| Compound | Symmetry | Case | Functional | Percentage ratio of third-order to harmonic forces under classical thermal sampling | Percent of heat-carrying phonon scattering due to four-phonon processes | Percentage contribution of tunneling to thermal conductivity |
|---|---|---|---|---|---|---|
| tetragonal ordered CdGe0.5Si0.5As2 | I-4 | at 300 K | r2SCAN+rVV10 | 18 | 15 | 1 |
| tetragonal NbMnBa2O6 | I4/mmm | at 300 K | r2SCAN+U | 15 | 7 | 5 |
| tetragonal MnY2BaS5 | I4/mcm | at 300 K | r2SCAN | 18 | 11 | 29 |
| rhombohedral CrFeO3 | R-3 | at 300 K | r2SCAN+U | 14 | 4 | 2 |